Simulation summary

AgCl6CsTe (P312), (11-20) surface plane, 3.5 Å thick by r²SCAN -> electron affinity 5.9 eV
RuBiO4 (P21/c), (001) surface, 7.3 Å film by HSE06 (remark: doubtful) -> calculated lowest direct bandgap 0.361 eV
ordered HfS0.5Se1.5 (Pmn21), 2D sheet, 3 ML by HSE06+D3 (remark: doubtful) -> ionisation energy 6.1 eV
Ga3Mn2Ti (Cmmm) by PBEsol -> speed of sound (longitudinal, polycrystalline) 5.290 km/s, S-wave velocity of the polycrystalline material 2.950 km/s, θD from the mean sound velocity 408.9 K
La2WMoC3 (Cm), (010) surface, 3.4 Å film by HISS -> calculated energy gap 0.0 eV
D024 Pt3Ti, Fe incorporated on the Ti sublattice (site 2 of 2), substitution level 1/8 by r²SCAN -> near-Fermi-level density of states (DOS, window half-width ≈ 0.4 eV) 0.509 states/eV per atom, spin polarization near EF -15.24 %, total spin magnetic moment of the cell 5.117 Bohr magnetons, highest spin magnetic moment among all atomic sites 3.659 Bohr magnetons
HgS2SeZn2 (R3m), (11-20) surface plane, 7.9 Å thick by PBEsol -> electron affinity 4.2 eV
F5PdRb2 (P4/mmm), neutral F vacancy (6-fold site), 32-atom simulation cell, with respect to the elemental phases by PET-MAD-S 1.6 (machine-learned potential) -> ΔEf 2.9 eV
SeS (P212121), Sb substituting for S (site 2 of 2), 1 in 16 by r2SCAN+D3(BJ) -> total spin magnetic moment of the cell 1 Bohr magnetons, highest spin magnetic moment among all atomic sites 0.277 Bohr magnetons
HfN6Nb4Ta (P-6m2) by HSE06 -> near-Fermi-level density of states (DOS, window half-width ≈ 0.4 eV) 0.165 states/eV per atom, G_Hill 223.0 GPa, Young's modulus E in the Hill approximation 549.6 GPa, stiffness matrix element C11 652.5 GPa, stiffness matrix element C12 213.7 GPa, stiffness matrix element C13 160.7 GPa
Al2NbNiRu2 (Amm2) by HSE06 -> near-Fermi-level density of states (DOS, window half-width ≈ 0.2 eV) 0.470 states/eV per atom
Pd2Pt3Zn4 (P-3m1) by BLYP (remark: doubtful: it includes the strain energy of another functional's geometry) -> E_f -0.5 eV per atom
In5NiRh4 (P4/mmm), Pb incorporated on the In sublattice (site 1 of 3), substitution level 1/20 by r²SCAN -> near-Fermi-level density of states (DOS, window half-width ≈ 0.4 eV) 0.438 states/eV per atom
CoFeTiV (F-43m) by r²SCAN (remark: doubtful) -> cell length a 5.866 angstrom
Ag5AuCaLa2 (Amm2) by vdW-DF2 (remark: doubtful: it includes the strain energy of another functional's geometry) -> E_f -0.4 eV per atom
Hf2N3Na (P-3m1), Sr incorporated on the Na sublattice, substitution level 1/4 by r²SCAN -> cell length a 3.242 angstrom, c 8.439 angstrom, ⟨dNN⟩ (dopant site, 6-fold coordination) 2.584 angstrom, ΔV/V (per-atom volumes) 1.712 %
ordered Hf0.8Ti0.2C (I4/m), (100) surface plane, 14.4 Å thick by HSE06 (remark: doubtful) -> near-Fermi-level density of states (DOS, window half-width ≈ 0.2 eV) 0.073 states/eV per atom
Ru3RhAl4 (I4/mmm), neutral Rh vacancy, 40-atom cell, from the pure elements by HSE06 (remark: doubtful: it includes the strain energy of another functional's geometry) -> ΔEf 3.3 eV
P3Sc4Te (P63/mmc), S incorporated on the P sublattice (site 1 of 2), substitution level 1/18 by r2SCAN+SOC -> near-Fermi-level density of states (DOS, window half-width ≈ 0.4 eV) 0.299 states/eV per atom
AlCu2Ti (P63/mmc), neutral Ti-on-Al antisite, 32-atom simulation cell, with respect to the elemental phases by HSE06 (remark: doubtful: it includes the strain energy of another functional's geometry) -> ΔEf 1.9 eV
stishovite (silica) (P42/mnm), Na incorporated on the Si sublattice, doped with 6.25% sodium by r²SCAN -> cell length a 4.226 angstrom, c 2.698 angstrom, ⟨dNN⟩ (dopant site, 6-fold coordination) 2.032 angstrom, ΔV/V (per-atom volumes) 3.034 %
infinite-layer barium cuprate, neutral O vacancy, calculated in a cell of 32 atoms by HSE03 -> near-Fermi-level density of states (DOS, window half-width ≈ 0.4 eV) 0.160 states/eV per atom
Cd2Sn2AsSb3 (C2), neutral He interstitial, 32-atom cell by SCAN -> calculated energy gap between occupied and unoccupied states 0.000 eV
LaMg2 (P63/mmc), neutral La-on-Mg antisite (site 2 of 2), calculated in a cell of 36 atoms by rSCAN -> near-Fermi-level density of states (DOS, window half-width ≈ 0.4 eV) 0.998 states/eV per atom
ordered ZrTa2MoSi1.5Ge0.5 (C2) by MS-PBEl (remark: doubtful: it includes the strain energy of another functional's geometry) -> E_f -0.4 eV per atom
Pd3Pt3AlIn (C2/m) by HSE06 -> bulk modulus B0 197 GPa
HfN3Ti2 (P-1), neutral H interstitial, 24-atom simulation cell, with respect to the elemental phases by HSE06 (remark: doubtful: it includes the strain energy of another functional's geometry) -> ΔEf 2.0 eV
half-Heusler ZrPdGe (F-43m), Pt substituting for Pd, 1 in 16 by DD-r2SCANH -> calculated largest energy gap near the Fermi level 0.927 eV, calculated energy gap between occupied and unoccupied states 0.927 eV
orthorhombic lanthanum tantalate, Pd incorporated on the Ta sublattice, doped with 12.5% palladium by HSE06 -> total spin magnetic moment of the cell 1 Bohr magnetons
La2PtSi2 (C2/m), (010) surface plane, 6.4 Å thick by r²SCAN -> E_vac − EF 3.4 eV
Hf5Ge3 (P63/mcm), Al substituting for Ge, 1 in 12 by N12 -> near-Fermi-level density of states (DOS, window half-width ≈ 0.4 eV) 0.511 states/eV per atom
IrRu8 (I4/mmm) by r²SCAN -> near-Fermi-level density of states (DOS, window half-width ≈ 0.4 eV) 1.000 states/eV per atom